Simulation summary

With GGA-PBEsol, we obtain for graphene under 1.5% of biaxial tension a work function of 4.4 eV.

Calculations on the (20-21) surface of Co [P63/mmc] (unreconstructed, terrace ending in a close pair of planes, vicinal to (10-10), second lowest-energy edge termination in PBEsol, whose least coordinated atom is Co with 6 neighbours) with RPBE on rescaled PBEsol geometries (remark: not checked against measurements) yield a work function of 4.2 eV. Experimentally, Co (phase not stated) has a work function of 5 eV (typical literature value).